{"formula": "NiAs-type TiS", "xc": "DFT (PBE)", "DOS within ~0.2 eV of EF [states/eV per atom]": 0.622, "average electron speed at the Fermi level [10⁵ m/s]": 2.658}
{"formula": "hexagonal RuIr", "sg": "P-6m2", "case": "biaxially strained by -2% in the (0001) plane", "xc": "DFT (PBEsol)", "unit-cell edge length a [Å]": 2.654, "c lattice constant [Å]": 4.355, "mass density [g/cm^3]": 18.33, "average distance from each atom to its closest neighbor [Å]": 2.654, "smallest first-neighbour distance of ruthenium [Å]": 2.654, "longest center-to-vertex distance in the Ru coordination polyhedron [Å]": 2.663}
{"formula": "trigonal WMoSe2Te2", "sg": "P3m1", "case": "biaxially strained by -2% in the (0001) plane", "xc": "rev-vdW-DF2", "remark": "doubtful", "strain energy [meV/atom]": 11.00}
{"formula": "monoclinic ordered Sn0.25Ge0.5Si0.25", "sg": "Cm", "xc": "DFT (PBE)", "smallest first-neighbour distance of silicon [Å]": 2.441, "longest center-to-vertex distance in the Si coordination polyhedron [Å]": 2.643}